Computed values

| Compound | Case | Theory | Remark | C_Q(⁶⁷Zn) [MHz] |
|---|---|---|---|---|
| amorphous In-Ga-Zn oxide (In:Ga:Zn = 4:2:3) | Zn atom (bonded to 4 O; 3.92 Å from the defect) at interstitial H (charge -1; as H on metal; nearest metals In at 1.8 Å, In at 2.0 Å, Ga at 2.1 Å, In at 2.6 Å and In at 3.5 Å) | LAK on r2SCAN geometries | such values missed their lab check; a learned potential made the glass; usually not the lowest form at this charge | -17.9 |